DFT results

Calculations on PaS3 [Pm-3m] with r²SCAN+rVV10 yield a ΔHf of -1.1 eV per atom. Calculations on HfZrN2I2 [Pmm2] with r²SCAN+D4 yield a ΔHf of -1.7 eV per atom. With r2SCAN, we obtain for CuGaGeS4 [I-4] a ΔHf of -0.6 eV per atom. With vdW-DF-cx, we obtain for TlCuO2 [Cmcm] a ΔHf of -0.6 eV per atom.